DFT results

crystal, symmetry, method, net spin moment [μB/atom]
Fe4O6·3H2O, P1, r2SCAN+rVV10, 0.00
zirconium cobalt silicide (ZrCoSi₃), Cmmm, GGA-PBE, 0.00
lithium nickel iron oxide (LiNiFe₄O₈), R3m, r²SCAN, 0.79
MnNbO4, I41md, r2SCAN+U, 0.67
lithium nickel iron oxide (Li₄NiFe₃O₈), Cm, r2SCAN+U, 0.00
CoO, C2221, r2SCAN+U, 0.00
LaCo₄Ni intermetallic, P-6m2, GGA-PBE, 0.97
lithium silver bismuth oxide (Li₂AgBiO₄), C2/m, r²SCAN, 0.00